| Compound | Space group | System | Method | Remark | Fermi contact hyperfine constant of ⁷⁵As [MHz] | ⁷⁵As anisotropic hyperfine constant b (A∥ = a + 2b) [MHz] |
|---|---|---|---|---|---|---|
| zincblende gallium arsenide | F-43m, No. 216 | Pt on the Ga site, charge 0, spin 3/2, about Td symmetry, nucleus: As with 4 Ga at 2.45 to 2.46 Å, 6.18 Å from the atom with the most spin, mean of 12 alike | PBEsol on HSE06 geometries | the ground state is unsure; the isotropic part lacks core polarization; in a test radical the isotropic part was over 25% off the all-electron value | 15.7 | 3.88 |